DFT results

crystal; case; method; remark; result
Zn0.6875Cd0.3125S0.75Se0.25–GaSb0.1875As0.8125 heterointerface, strained to GaAs (110); -; HSE06+SOC; this method failed a lab check: barrier for electrons; CBM of GaSb0.1875As0.8125 relative to Zn0.6875Cd0.3125S0.75Se0.25 0.248 eV
tetragonal AlInAs2(112) [zincblende (110)]/cubic TlBr(110) heterojunction; -; r2SCAN+rVV10 with HSE06 band edges; -; "VBM of AlInAs2 relative to TlBr 1.73 eV; CBM of AlInAs2 relative to TlBr 1.28 eV"
cubic GaSb(110)/tetragonal CdGeAs2(101) interface; -; r2SCAN+rVV10; -; "interfacial work of separation 0.72 J m⁻²; shortest film–substrate distance 2.40 Å; interface dipole 0.02 eV"
GaAs0.9375P0.0625/GaAs0.5625P0.4375 on GaAs0.5625P0.4375(001); -; HSE06+SOC; -; "CBM of GaAs0.5625P0.4375 relative to GaAs0.9375P0.0625 0.222 eV; VBM of GaAs0.9375P0.0625 relative to GaAs0.5625P0.4375 0.241 eV; calculated E_g(GaAs0.9375P0.0625) 1.461 eV; calculated E_g(GaAs0.5625P0.4375) 1.924 eV"
tetragonal W5Si3(110)/tetragonal Hf3Si2(100) interface; -; r2SCAN+rVV10; -; "interfacial work of separation 4.33 J m⁻²; shortest film–substrate distance 2.41 Å; V_CPD 1.19 eV"
Mo(110) on PdCoO2(01−12) (delafossite structure); -; r2SCAN+rVV10; this method failed its lab check; "interfacial work of separation 3.68 J m⁻²; W_adh (upper limit 2 × metal surface energy) 3.68 J m⁻²; equilibrium contact angle 85 degrees"
a-SiO2 with a RhTi overlayer; -; r2SCAN with HSE06 band edges; "a learned potential made the glass; doubtful"; p-type Schottky barrier height 5.133 eV
cubic Co2MnSi(110)/hexagonal Si3N4(10-10) interface; -; r2SCAN+rVV10; this method failed a lab check: work of separation; interfacial work of separation 2.63 J m⁻²
Os(0001) on Sr-ended SrZrO3(101) (orthorhombic perovskite structure); -; r2SCAN+rVV10; this method failed a lab check: a work of adhesion's change between two substrates; "interfacial work of separation 0.94 J m⁻²; W_adh (upper limit 2 × metal surface energy) 0.94 J m⁻²; equilibrium contact angle 138 degrees"
cubic Rb2S(110)/cubic PtP2(110) interface; -; r2SCAN+rVV10; -; "interfacial work of separation 0.86 J m⁻²; shortest film–substrate distance 2.12 Å; interface dipole -3.38 eV"
hexagonal PtSn(10-10)/hexagonal AgAlO2(10-10) stack; -; r2SCAN+rVV10 with HSE06 band edges; this method failed a lab check: a barrier's change between two metals on one substrate; "n-type Schottky barrier height 0.49 eV; p-type Schottky barrier height 2.39 eV"
MoSi2(110)/Si(001) interface with Sb substituted for Si; 0.56×10¹⁴ per cm²; r2SCAN; "the reference site may not be converged; an idealized interface; this method failed its lab check"; "dopant segregation energy (interface minus Si bulk) -0.79 eV; E(solute at interface) − E(solute in bulk MoSi2) -2.16 eV"